| compound | symmetry | system | theory | remark | result |
|---|---|---|---|---|---|
| 2H-copper gallium oxide | - | - | MACE-MPA-0 (machine-learned potential) | - | frequency of the lowest Γ-point optical mode (negative values denote imaginary frequencies) 46.88 1/cm |
| monoclinic ordered GaTe0.25Se0.75 | Cm | +1.6% uniaxial strain along [010] | vdW-DF-C09 | doubtful: the differences between the cells may be largely numerical noise or rounding | me* 0.12 m_0 |